First-principles data

- tetragonal Sb3O2S3 (I4/mmm, No. 139): r²SCAN+rVV10 ε′(633 nm) 2.5, absorptive part ε2 of the complex permittivity for 633 nm light 13
- Pd6Au2Bi (C2/m): r²SCAN ε′(633 nm) -12, absorptive part ε2 of the complex permittivity for 633 nm light 22